Computed values

| crystal | space group | case | functional | remark | result |
|---|---|---|---|---|---|
| CrTaS₄ | P-6m2 | P = 0.5 GPa | rev-vdW-DF2 | - | mean density of states in a window of roughly ±0.2 eV centred on EF 0.432 states/eV per atom |
| Ni₂Ge₃ | P-3m1 | - | GGA-PBEsol | - | mean density of states in a window of roughly ±0.2 eV centred on EF 0.510 states/eV per atom; free-carrier plasma energy averaged over all directions 5.687 eV; in-plane Drude plasma frequency 5.405 eV; ħω_p,c 6.212 eV; direction-averaged ρλ 9.898 10⁻¹⁶ Ω m²; in-plane ρλ product 10.89 10⁻¹⁶ Ω m² |
| V₃B₄ | Immm | (010) plane strained biaxially by +1% | LDA | - | mean density of states in a window of roughly ±0.2 eV centred on EF 0.417 states/eV per atom |
| SnIn2S2Te2 | I-4m2 | - | GGA-PBE | - | mean density of states in a window of roughly ±0.2 eV centred on EF 0.263 states/eV per atom |
| infinite-layer CaFeO₂ | P4/mmm | - | GGA-PBEsol | - | mean density of states in a window of roughly ±0.2 eV centred on EF 0.456 states/eV per atom; mean magnitude of the group velocity on the Fermi surface 3.773 10⁵ m/s; spin polarization ratio near the Fermi energy -56.87 %; largest atomic spin magnetic moment 2.558 μ_B |
| TaRu | R-3m | - | GGA-PBEsol | - | mean density of states in a window of roughly ±0.2 eV centred on EF 1.179 states/eV per atom; mean magnitude of the group velocity on the Fermi surface 4.331 10⁵ m/s; structural energy difference relative to the P4/mmm form 300.2 meV/atom |
| BaFeCO₂ | P4/mmm | - | GGA-PBE | - | mean density of states in a window of roughly ±0.2 eV centred on EF 0.335 states/eV per atom; spin polarization ratio near the Fermi energy -2.40 %; largest atomic spin magnetic moment 2.307 μ_B |
| Cr₆RuIrN₂ | P4/mmm | - | LDA | - | mean density of states in a window of roughly ±0.2 eV centred on EF 1.274 states/eV per atom |
| Ru3Ge | Pm-3m | - | GGA-PBE | - | mean density of states in a window of roughly ±0.2 eV centred on EF 1.754 states/eV per atom; mean magnitude of the group velocity on the Fermi surface 2.510 10⁵ m/s |
| PdAuSn₈ | C222 | - | GGA-PBE | doubtful: the k-mesh, or the interpolation on it, may be too coarse | mean density of states in a window of roughly ±0.2 eV centred on EF 0.433 states/eV per atom |
| rock-salt InSe | Fm-3m | - | GGA-PBEsol | - | mean density of states in a window of roughly ±0.2 eV centred on EF 0.479 states/eV per atom; mean magnitude of the group velocity on the Fermi surface 8.808 10⁵ m/s; shear modulus (VRH average) 15.35 GPa; Hill-averaged Young's modulus 42.43 GPa; elastic constant C11 86.10 GPa; elastic constant C12 46.99 GPa |
| CuCl₂ | Fm-3m | - | GFN1-xTB (tight binding) | - | mean density of states in a window of roughly ±0.2 eV centred on EF 2.672 states/eV per atom; mean magnitude of the group velocity on the Fermi surface 0.674 10⁵ m/s |
| SnSeTe | - | free-standing 2D crystal | GGA-PBE | - | mean density of states in a window of roughly ±0.2 eV centred on EF 0.266 states/eV per atom |
| CoCuAl₂ | P-6m2 | - | RPBE | - | mean density of states in a window of roughly ±0.2 eV centred on EF 0.455 states/eV per atom; spin polarization ratio near the Fermi energy -7.30 %; largest atomic spin magnetic moment 0.817 μ_B |
| PdPt₃Ge₂Si₂ | Pm | +2.4% biaxial strain in (001), no Poisson relaxation | GGA-PBE | - | mean density of states in a window of roughly ±0.2 eV centred on EF 0.273 states/eV per atom; elastic strain energy 17.01 meV/atom; avg. in-plane stress (+ = tension) 6.768 GPa |
| CuZn2Te3 | P3m1 | at 2 GPa | PW91 | - | mean density of states in a window of roughly ±0.2 eV centred on EF 0.380 states/eV per atom |